DFT results

Ti<sub>3</sub>VO<sub>8</sub> [Immm], in the HfTi<sub>3</sub>O<sub>8</sub> lattice
functional: HSE06
highest spin moment of any atom: 0.902 μB